Computed values

According to r2SCAN+rVV10, monoclinic Be2Ge2As3P (No. 5) has a density of 4.58 g/cm^3, a decomposition energy (negative if stable) of 3 meV atom⁻¹ and a cohesion energy of 3.84 eV/atom.
According to DFT (r2SCAN), tetragonal TlPt5Si (No. 123) has a density of 17.63 g/cm^3, a decomposition energy (negative if stable) of 20 meV atom⁻¹, a cohesion energy of 5.40 eV/atom and a DOS at the Fermi level of 0.43 per eV per atom.
At the DFT (r2SCAN) level, orthorhombic Sc2YTe (No. 63) shows a bulk modulus K of 66 GPa.
According to r2SCAN+rVV10, Ba2Ag5Sn3 (P4mm) has a V/N of 26.2 Å³ per atom.
At the r2SCAN, against HSE06's band edges level, As replacing S in tetragonal Ag6SiO8S (No. 141) shows an EA − EV of 0.08 eV and an ionization energy of the deepest defect level, measured from the nearer band edge of 0.08 eV.
According to DFT (r2SCAN), trigonal AlMn5 (No. 164) has a density of 5.77 g/cm^3, a decomposition energy (negative if stable) of 7 meV atom⁻¹, a cohesion energy of 3.41 eV/atom and a DOS at the Fermi level of 0.61 per eV per atom.
According to hybrid DFT (HSE06), monoclinic SnTi12Zr4Ba15O48 (No. 8) (no spin) has a calculated band gap Eg of 3.22 eV.
According to G0W0 from r2SCAN, before the exciton, orthorhombic Sn2Ca3O7 (No. 36) has a calculated G0W0 band gap without excitonic effects of 5.07 eV.